ωB97M-V//ωB97X-D3(BJ) predicts that gaseous SiF(OH)2 (name: fluorodihydroxosilicon) has an RMS radius of the excess-electron orbital in the relaxed anion of 1.7 Å.
ωB97M-V//ωB97X-D3(BJ) predicts that gaseous GaMe(OMe)2 (name: dimethoxo(methyl)gallium) has an RMS radius of the excess-electron orbital in the relaxed anion of 2.1 Å.
ωB97M-V//ωB97X-D3(BJ) gives gaseous Ru(CO)2(CNMe) (name: dicarbonyl(methyl isocyanide)ruthenium) an RMS radius of the excess-electron orbital in the relaxed anion of 2.0 Å.
ωB97M-V//ωB97X-D3(BJ) predicts that gaseous SnMe3Ph (name: trimethyl(phenyl)tin) (remark: the ion is at best metastable) has an RMS radius of the excess-electron orbital in the relaxed anion of 2.6 Å.